{"formula": "alpha-Al2O3", "sg": "#167", "case": "vacancy-Ga pair (VO–GaAl), charge 0, atom: Al with 5 O at 1.85 to 1.96 Å, 1.9 Å from the defect", "xc": "r2SCAN", "ground-state q_Bader(Al) [e]": 2.44, "shift in the QTAIM atomic charge of Al from its value in the defect-free crystal [e]": -0.08}